Relaxed structures from a DFT study of interstitial N at the threading edge (a-type) dislocation in AlN (P63mc)

They can include metastable forms and reference structures, such as a clean host or a free molecule. Learned potentials proposed many of the starting structures, and made any amorphous part.

The defect in the perfect supercell (Al336N337, charge -1), relaxed in r2SCAN:
673
Lattice="17.088 -18.8346 0 20.1949 18.8346 0 0 0 9.9566" pbc="T T T"
N 32.129 -0.611 1.494
N 17.088 -17.05 1.882
N 15.535 -14.354 1.872
N 18.643 -14.353 1.878
N 21.752 -14.349 1.88
N 13.986 -11.654 1.875
N 17.09 -11.661 1.877
N 20.197 -11.661 1.879
N 23.304 -11.659 1.879
N 10.876 -11.65 1.876
N 9.325 -8.963 1.879
N 12.433 -8.964 1.878
N 15.539 -8.967 1.878
N 18.643 -8.969 1.879
N 21.749 -8.97 1.879
N 24.856 -8.969 1.878
N 7.776 -6.275 1.881
N 10.881 -6.275 1.88
N 13.986 -6.276 1.88
N 17.09 -6.277 1.879
N 20.195 -6.279 1.879
N 23.3 -6.28 1.877
N 26.406 -6.281 1.874
N 29.52 -6.272 1.872
N 6.228 -3.585 1.882
N 9.33 -3.584 1.881
N 12.434 -3.584 1.881
N 15.537 -3.585 1.88
N 18.64 -3.587 1.879
N 21.743 -3.588 1.878
N 24.846 -3.59 1.875
N 27.95 -3.592 1.869
N 31.08 -3.563 1.853
N 1.602 -0.894 1.877
N 4.684 -0.893 1.881
N 7.781 -0.893 1.881
N 10.882 -0.893 1.881
N 13.984 -0.894 1.881
N 17.086 -0.895 1.88
N 20.187 -0.895 1.879
N 23.283 -0.895 1.876
N 26.367 -0.893 1.87
N 29.422 -0.9 1.873
N 35.819 -0.926 1.865
N 3.116 1.796 1.881
N 6.222 1.798 1.881
N 9.327 1.798 1.881
N 12.431 1.798 1.881
N 15.535 1.797 1.881
N 18.638 1.796 1.88
N 21.741 1.796 1.878
N 24.841 1.799 1.875
N 27.937 1.809 1.868
N 34.164 1.775 1.853
N 31.027 1.878 1.873
N 7.771 4.487 1.881
N 10.877 4.488 1.881
N 13.982 4.488 1.881
N 17.087 4.487 1.881
N 20.192 4.485 1.88
N 23.297 4.486 1.878
N 26.399 4.493 1.875
N 29.494 4.519 1.87
N 32.623 4.499 1.869
N 9.323 7.178 1.879
N 12.43 7.179 1.88
N 15.536 7.177 1.88
N 18.642 7.174 1.881
N 21.75 7.171 1.88
N 24.854 7.178 1.879
N 27.956 7.19 1.876
N 10.876 9.869 1.877
N 13.985 9.871 1.878
N 17.091 9.864 1.88
N 20.205 9.851 1.88
N 23.308 9.863 1.881
N 26.411 9.871 1.88
N 18.666 12.519 1.877
N 21.764 12.546 1.883
N 15.543 12.567 1.882
N 24.866 12.556 1.882
N 17.16 15.189 1.865
N 20.23 15.231 1.89
N 23.324 15.245 1.883
Al 13.972 -15.263 2.449
Al 29.525 -4.464 2.449
Al 29.508 0.903 2.436
Al 17.083 -15.256 2.464
Al 20.196 -15.247 2.469
Al 12.431 -12.553 2.463
Al 15.534 -12.563 2.463
Al 18.641 -12.56 2.467
Al 21.75 -12.556 2.469
Al 10.878 -9.863 2.467
Al 13.985 -9.866 2.467
Al 17.089 -9.869 2.467
Al 20.196 -9.867 2.468
Al 23.304 -9.865 2.468
Al 26.412 -9.861 2.467
Al 9.328 -7.173 2.47
Al 12.433 -7.175 2.469
Al 15.538 -7.176 2.469
Al 18.643 -7.177 2.468
Al 21.749 -7.176 2.468
Al 24.857 -7.174 2.466
Al 27.968 -7.166 2.463
Al 4.676 -4.486 2.473
Al 7.778 -4.483 2.471
Al 10.881 -4.483 2.47
Al 13.985 -4.484 2.47
Al 17.09 -4.485 2.469
Al 20.194 -4.485 2.468
Al 23.299 -4.485 2.466
Al 26.407 -4.484 2.463
Al 3.137 -1.795 2.473
Al 6.23 -1.792 2.472
Al 9.33 -1.791 2.471
Al 12.433 -1.792 2.471
Al 15.536 -1.792 2.47
Al 18.639 -1.793 2.469
Al 21.741 -1.794 2.467
Al 24.837 -1.793 2.465
Al 27.92 -1.793 2.463
Al 31.044 -1.761 2.472
Al 1.558 0.897 2.469
Al 4.667 0.9 2.47
Al 7.773 0.9 2.471
Al 10.879 0.9 2.471
Al 13.983 0.9 2.47
Al 17.088 0.899 2.47
Al 20.192 0.898 2.468
Al 23.296 0.898 2.466
Al 26.401 0.899 2.46
Al 32.585 0.905 2.472
Al 35.711 0.866 2.459
Al 6.217 3.591 2.47
Al 9.324 3.592 2.47
Al 12.43 3.592 2.47
Al 15.535 3.591 2.47
Al 18.641 3.59 2.469
Al 21.747 3.589 2.468
Al 24.853 3.589 2.465
Al 27.959 3.595 2.46
Al 31.05 3.625 2.464
Al 7.77 6.282 2.469
Al 10.877 6.284 2.469
Al 13.983 6.283 2.469
Al 17.088 6.281 2.47
Al 20.196 6.279 2.469
Al 23.304 6.277 2.469
Al 26.409 6.282 2.466
Al 29.51 6.295 2.465
Al 12.432 8.977 2.467
Al 15.536 8.974 2.469
Al 18.644 8.969 2.47
Al 21.757 8.962 2.471
Al 24.861 8.969 2.47
Al 27.964 8.976 2.469
Al 20.214 11.641 2.472
Al 13.988 11.674 2.464
Al 17.092 11.662 2.469
Al 23.315 11.655 2.472
Al 26.417 11.661 2.471
Al 18.687 14.299 2.471
Al 21.775 14.339 2.477
Al 15.554 14.387 2.459
Al 20.266 17.033 2.471
Al 34.438 -1.941 2.611
N 32.923 -1.067 2.693
N 13.988 -15.232 4.349
N 29.507 -4.494 4.349
N 29.492 0.912 4.342
N 17.093 -15.247 4.364
N 20.201 -15.245 4.369
N 15.539 -12.552 4.363
N 18.645 -12.556 4.367
N 21.752 -12.555 4.369
N 12.43 -12.546 4.363
N 10.878 -9.858 4.367
N 13.985 -9.862 4.366
N 17.091 -9.865 4.367
N 20.197 -9.866 4.368
N 23.303 -9.865 4.368
N 26.41 -9.865 4.367
N 9.328 -7.171 4.369
N 12.433 -7.172 4.369
N 15.538 -7.174 4.368
N 18.643 -7.175 4.368
N 21.748 -7.176 4.367
N 24.854 -7.176 4.366
N 27.961 -7.177 4.363
N 4.677 -4.486 4.372
N 7.779 -4.483 4.371
N 10.882 -4.482 4.37
N 13.985 -4.483 4.37
N 17.089 -4.484 4.369
N 20.192 -4.485 4.368
N 23.296 -4.486 4.366
N 26.4 -4.487 4.363
N 3.138 -1.796 4.372
N 6.231 -1.793 4.371
N 9.331 -1.792 4.371
N 12.433 -1.792 4.37
N 15.535 -1.793 4.37
N 18.637 -1.794 4.369
N 21.737 -1.794 4.367
N 24.833 -1.795 4.364
N 27.916 -1.796 4.361
N 30.974 -1.812 4.393
N 1.566 0.897 4.37
N 4.671 0.899 4.371
N 7.775 0.9 4.371
N 10.879 0.9 4.371
N 13.983 0.899 4.37
N 17.086 0.898 4.37
N 20.19 0.898 4.368
N 23.292 0.898 4.366
N 26.393 0.901 4.362
N 35.736 0.885 4.362
N 32.594 0.992 4.394
N 6.219 3.59 4.37
N 9.325 3.591 4.37
N 12.43 3.59 4.37
N 15.535 3.59 4.37
N 18.639 3.589 4.369
N 21.745 3.589 4.368
N 24.849 3.591 4.365
N 27.953 3.6 4.362
N 31.051 3.63 4.361
N 7.77 6.28 4.369
N 10.877 6.281 4.369
N 13.982 6.28 4.369
N 17.088 6.279 4.37
N 20.195 6.278 4.37
N 23.303 6.278 4.368
N 26.407 6.285 4.366
N 29.51 6.299 4.365
N 12.43 8.971 4.367
N 15.537 8.969 4.369
N 18.646 8.967 4.37
N 21.757 8.963 4.37
N 24.861 8.97 4.369
N 27.965 8.978 4.368
N 20.215 11.642 4.372
N 13.984 11.661 4.365
N 17.096 11.655 4.37
N 23.316 11.655 4.371
N 26.418 11.662 4.37
N 18.68 14.31 4.372
N 21.774 14.341 4.375
N 15.55 14.356 4.362
N 20.253 17.033 4.373
N 34.343 -1.887 4.509
Al 32.656 -0.913 4.688
Al 15.534 -14.35 4.949
Al 29.516 -6.273 4.949
Al 27.961 -3.583 4.945
Al 31.061 -3.586 4.939
Al 29.474 -0.882 4.939
Al 27.954 1.8 4.945
Al 31.038 1.824 4.94
Al 34.174 1.803 4.939
Al 32.621 4.485 4.945
Al 17.087 -17.044 4.951
Al 18.642 -14.352 4.956
Al 21.751 -14.349 4.958
Al 10.876 -11.657 4.954
Al 13.983 -11.66 4.953
Al 17.089 -11.661 4.955
Al 20.196 -11.661 4.957
Al 23.304 -11.658 4.958
Al 9.325 -8.967 4.957
Al 12.432 -8.968 4.957
Al 15.538 -8.97 4.957
Al 18.643 -8.97 4.957
Al 21.75 -8.969 4.957
Al 24.857 -8.967 4.956
Al 7.775 -6.277 4.96
Al 10.88 -6.277 4.959
Al 13.985 -6.278 4.958
Al 17.09 -6.278 4.958
Al 20.196 -6.279 4.957
Al 23.302 -6.278 4.956
Al 26.41 -6.276 4.953
Al 6.226 -3.586 4.961
Al 9.329 -3.585 4.96
Al 12.433 -3.586 4.96
Al 15.537 -3.587 4.959
Al 18.642 -3.587 4.958
Al 21.747 -3.587 4.956
Al 24.853 -3.586 4.953
Al 1.586 -0.897 4.965
Al 4.679 -0.894 4.962
Al 7.778 -0.894 4.961
Al 10.881 -0.894 4.96
Al 13.984 -0.894 4.96
Al 17.088 -0.895 4.959
Al 20.191 -0.896 4.958
Al 23.292 -0.895 4.956
Al 26.388 -0.894 4.954
Al 35.798 -0.897 5.008
Al 3.112 1.795 4.959
Al 6.22 1.797 4.96
Al 9.326 1.798 4.96
Al 12.431 1.798 4.96
Al 15.536 1.797 4.96
Al 18.64 1.796 4.959
Al 21.745 1.795 4.957
Al 24.849 1.796 4.954
Al 7.77 4.488 4.959
Al 10.877 4.489 4.959
Al 13.983 4.489 4.959
Al 17.088 4.487 4.959
Al 20.194 4.485 4.959
Al 23.301 4.485 4.957
Al 26.405 4.488 4.954
Al 29.505 4.502 4.954
Al 9.323 7.179 4.958
Al 12.43 7.181 4.958
Al 15.536 7.179 4.959
Al 18.643 7.176 4.959
Al 21.752 7.172 4.959
Al 24.857 7.176 4.958
Al 27.96 7.183 4.957
Al 10.876 9.87 4.955
Al 13.984 9.873 4.956
Al 17.091 9.867 4.959
Al 20.204 9.856 4.962
Al 23.308 9.863 4.96
Al 26.413 9.869 4.959
Al 18.66 12.534 4.965
Al 15.538 12.565 4.951
Al 21.761 12.55 4.962
Al 24.865 12.556 4.961
Al 17.125 15.193 5.008
Al 20.214 15.24 4.962
Al 23.318 15.246 4.963
N 27.959 -3.587 6.847
N 31.07 -3.615 6.829
N 29.477 -0.876 6.828
N 32.631 -0.899 6.761
N 27.946 1.804 6.849
N 31.034 1.818 6.828
N 34.203 1.809 6.829
N 32.624 4.489 6.847
N 17.1 -17.038 6.853
N 15.54 -14.345 6.851
N 18.647 -14.349 6.856
N 21.753 -14.349 6.858
N 10.876 -11.654 6.854
N 13.985 -11.656 6.854
N 17.092 -11.658 6.855
N 20.198 -11.659 6.857
N 23.304 -11.658 6.858
N 9.325 -8.964 6.857
N 12.432 -8.965 6.856
N 15.538 -8.967 6.857
N 18.644 -8.968 6.857
N 21.749 -8.969 6.857
N 24.856 -8.969 6.856
N 7.775 -6.275 6.859
N 10.88 -6.275 6.859
N 13.985 -6.276 6.858
N 17.09 -6.277 6.858
N 20.195 -6.278 6.857
N 23.301 -6.279 6.856
N 26.407 -6.279 6.853
N 29.515 -6.281 6.851
N 6.225 -3.586 6.861
N 9.329 -3.584 6.86
N 12.433 -3.585 6.859
N 15.537 -3.585 6.859
N 18.641 -3.587 6.858
N 21.745 -3.587 6.856
N 24.85 -3.588 6.853
N 1.578 -0.897 6.864
N 4.677 -0.894 6.861
N 7.778 -0.893 6.86
N 10.881 -0.893 6.86
N 13.984 -0.894 6.859
N 17.087 -0.895 6.859
N 20.189 -0.895 6.857
N 23.291 -0.895 6.855
N 26.389 -0.893 6.852
N 35.774 -0.886 6.891
N 3.117 1.795 6.859
N 6.222 1.797 6.86
N 9.327 1.798 6.86
N 12.431 1.797 6.86
N 15.535 1.797 6.859
N 18.639 1.796 6.858
N 21.742 1.796 6.857
N 24.845 1.798 6.853
N 7.771 4.487 6.859
N 10.877 4.488 6.859
N 13.983 4.487 6.859
N 17.088 4.486 6.859
N 20.193 4.485 6.858
N 23.298 4.486 6.857
N 26.401 4.491 6.854
N 29.505 4.5 6.853
N 9.323 7.177 6.858
N 12.429 7.178 6.858
N 15.536 7.177 6.859
N 18.643 7.174 6.859
N 21.75 7.173 6.859
N 24.854 7.178 6.857
N 27.959 7.184 6.856
N 10.875 9.866 6.856
N 13.983 9.866 6.856
N 17.092 9.863 6.859
N 20.202 9.858 6.86
N 23.307 9.864 6.86
N 26.412 9.87 6.859
N 18.656 12.542 6.864
N 15.539 12.55 6.853
N 21.76 12.552 6.862
N 24.864 12.557 6.861
N 17.103 15.208 6.891
N 20.211 15.242 6.862
N 23.317 15.246 6.862
Al 31.06 -1.786 7.327
Al 32.614 0.904 7.327
Al 13.981 -15.249 7.437
Al 17.088 -15.248 7.442
Al 20.197 -15.246 7.447
Al 12.429 -12.559 7.44
Al 15.536 -12.559 7.443
Al 18.643 -12.558 7.446
Al 21.75 -12.556 7.447
Al 10.878 -9.865 7.445
Al 13.984 -9.867 7.445
Al 17.09 -9.867 7.446
Al 20.197 -9.866 7.446
Al 23.304 -9.864 7.446
Al 26.411 -9.862 7.446
Al 9.327 -7.174 7.448
Al 12.432 -7.175 7.447
Al 15.538 -7.176 7.447
Al 18.643 -7.176 7.447
Al 21.75 -7.175 7.446
Al 24.857 -7.172 7.444
Al 27.965 -7.17 7.443
Al 7.776 -4.483 7.449
Al 10.881 -4.483 7.449
Al 13.985 -4.484 7.448
Al 17.09 -4.484 7.448
Al 20.195 -4.484 7.447
Al 23.302 -4.483 7.444
Al 26.411 -4.48 7.44
Al 29.518 -4.478 7.437
Al 9.329 -1.792 7.45
Al 12.432 -1.792 7.449
Al 15.536 -1.793 7.448
Al 18.64 -1.793 7.448
Al 21.744 -1.793 7.446
Al 24.849 -1.792 7.443
Al 27.956 -1.786 7.437
Al 34.174 -1.789 7.374
Al 1.558 0.898 7.448
Al 4.666 0.899 7.449
Al 7.773 0.9 7.449
Al 10.878 0.9 7.449
Al 13.983 0.9 7.449
Al 17.088 0.899 7.448
Al 20.193 0.898 7.447
Al 23.299 0.898 7.445
Al 26.404 0.9 7.441
Al 29.509 0.903 7.438
Al 6.217 3.59 7.448
Al 9.324 3.592 7.449
Al 12.43 3.592 7.449
Al 15.535 3.591 7.448
Al 18.641 3.59 7.448
Al 21.748 3.589 7.447
Al 24.854 3.589 7.444
Al 27.959 3.591 7.441
Al 31.062 3.591 7.437
Al 7.77 6.281 7.448
Al 10.877 6.283 7.448
Al 13.983 6.283 7.448
Al 17.089 6.281 7.448
Al 20.196 6.279 7.448
Al 23.304 6.278 7.447
Al 26.41 6.28 7.445
Al 29.515 6.284 7.444
Al 12.43 8.975 7.446
Al 15.536 8.973 7.447
Al 18.644 8.97 7.449
Al 21.755 8.966 7.449
Al 24.86 8.969 7.448
Al 27.966 8.972 7.447
Al 13.984 11.665 7.442
Al 17.091 11.662 7.448
Al 26.416 11.661 7.449
Al 4.671 -4.485 7.451
Al 3.123 -1.794 7.452
Al 6.225 -1.792 7.45
Al 35.733 0.904 7.451
Al 20.206 11.653 7.451
Al 23.311 11.658 7.45
Al 15.532 14.349 7.451
Al 18.659 14.339 7.462
Al 21.761 14.347 7.451
Al 20.217 17.036 7.462
N 31.018 -1.81 9.211
N 32.614 0.952 9.211
N 13.982 -15.241 9.337
N 17.091 -15.249 9.344
N 20.199 -15.246 9.347
N 15.538 -12.555 9.343
N 18.644 -12.557 9.345
N 21.751 -12.556 9.347
N 12.429 -12.549 9.34
N 10.878 -9.86 9.345
N 13.985 -9.863 9.345
N 17.091 -9.866 9.346
N 20.197 -9.866 9.346
N 23.303 -9.865 9.346
N 26.411 -9.864 9.346
N 9.328 -7.171 9.347
N 12.433 -7.173 9.347
N 15.538 -7.174 9.347
N 18.643 -7.176 9.347
N 21.748 -7.176 9.346
N 24.854 -7.175 9.344
N 27.963 -7.174 9.343
N 4.675 -4.485 9.35
N 7.778 -4.483 9.349
N 10.881 -4.482 9.348
N 13.985 -4.483 9.348
N 17.089 -4.484 9.347
N 20.193 -4.485 9.346
N 23.297 -4.486 9.344
N 26.402 -4.485 9.339
N 29.511 -4.484 9.337
N 3.125 -1.796 9.35
N 6.227 -1.793 9.349
N 9.329 -1.791 9.349
N 12.432 -1.792 9.348
N 15.535 -1.793 9.348
N 18.638 -1.793 9.347
N 21.74 -1.794 9.345
N 24.841 -1.794 9.341
N 27.942 -1.793 9.333
N 34.171 -1.788 9.313
N 1.559 0.897 9.349
N 4.668 0.899 9.349
N 7.774 0.9 9.349
N 10.879 0.9 9.349
N 13.983 0.899 9.348
N 17.087 0.898 9.348
N 20.191 0.898 9.347
N 23.295 0.898 9.344
N 26.4 0.9 9.339
N 29.511 0.901 9.341
N 35.732 0.896 9.349
N 6.218 3.59 9.348
N 9.325 3.591 9.348
N 12.43 3.59 9.348
N 15.535 3.59 9.348
N 18.64 3.589 9.348
N 21.745 3.589 9.346
N 24.851 3.591 9.344
N 27.957 3.595 9.34
N 31.062 3.606 9.333
N 7.77 6.28 9.347
N 10.877 6.281 9.348
N 13.983 6.281 9.348
N 17.089 6.28 9.348
N 20.195 6.279 9.348
N 23.303 6.279 9.347
N 26.409 6.283 9.345
N 29.514 6.291 9.342
N 12.43 8.972 9.346
N 15.537 8.971 9.347
N 18.645 8.969 9.349
N 21.755 8.966 9.348
N 24.861 8.97 9.348
N 27.966 8.976 9.346
N 13.986 11.663 9.344
N 17.092 11.661 9.349
N 20.209 11.652 9.349
N 23.314 11.657 9.349
N 26.418 11.662 9.348
N 15.538 14.354 9.349
N 18.664 14.343 9.354
N 21.767 14.344 9.351
N 20.216 17.031 9.354
Al 32.57 -0.864 9.712
Al 17.083 -17.046 9.94
Al 15.532 -14.356 9.93
Al 18.64 -14.354 9.935
Al 21.75 -14.35 9.937
Al 10.876 -11.658 9.932
Al 13.982 -11.662 9.931
Al 17.088 -11.663 9.934
Al 20.195 -11.661 9.936
Al 23.304 -11.658 9.936
Al 9.325 -8.967 9.936
Al 12.432 -8.969 9.935
Al 15.537 -8.97 9.935
Al 18.643 -8.97 9.935
Al 21.75 -8.969 9.935
Al 24.857 -8.966 9.935
Al 7.775 -6.277 9.938
Al 10.88 -6.277 9.937
Al 13.985 -6.278 9.936
Al 17.09 -6.279 9.936
Al 20.196 -6.279 9.935
Al 23.303 -6.277 9.934
Al 26.411 -6.274 9.931
Al 29.52 -6.268 9.93
Al 6.224 -3.586 9.939
Al 9.329 -3.586 9.938
Al 12.433 -3.586 9.938
Al 15.537 -3.587 9.937
Al 18.642 -3.587 9.936
Al 21.747 -3.587 9.935
Al 24.854 -3.586 9.931
Al 27.96 -3.58 9.926
Al 31.069 -3.555 9.904
Al 1.567 -0.898 9.937
Al 4.672 -0.895 9.939
Al 7.776 -0.894 9.939
Al 10.88 -0.894 9.938
Al 13.984 -0.894 9.938
Al 17.088 -0.895 9.937
Al 20.192 -0.896 9.936
Al 23.296 -0.896 9.933
Al 26.402 -0.895 9.929
Al 29.517 -0.903 9.927
Al 35.728 -0.907 9.924
Al 3.109 1.794 9.937
Al 6.218 1.796 9.938
Al 9.325 1.798 9.938
Al 12.431 1.798 9.938
Al 15.536 1.797 9.938
Al 18.641 1.796 9.937
Al 21.747 1.795 9.935
Al 24.854 1.795 9.933
Al 27.962 1.795 9.929
Al 31.077 1.798 9.927
Al 34.151 1.781 9.904
Al 7.77 4.488 9.937
Al 10.877 4.489 9.937
Al 13.983 4.489 9.937
Al 17.089 4.488 9.937
Al 20.195 4.486 9.937
Al 23.302 4.484 9.935
Al 26.409 4.486 9.933
Al 29.513 4.491 9.93
Al 32.619 4.484 9.926
Al 9.323 7.179 9.936
Al 12.43 7.181 9.936
Al 15.536 7.18 9.937
Al 18.643 7.177 9.938
Al 21.751 7.173 9.937
Al 24.858 7.175 9.936
Al 27.963 7.18 9.934
Al 10.877 9.872 9.934
Al 13.984 9.875 9.935
Al 17.091 9.871 9.937
Al 20.201 9.862 9.938
Al 23.308 9.864 9.938
Al 26.413 9.868 9.937
Al 15.538 12.569 9.94
Al 18.651 12.551 9.937
Al 21.759 12.553 9.939
Al 24.864 12.556 9.939
Al 20.211 15.242 9.945
Al 23.315 15.246 9.939
Al 17.098 15.259 9.924
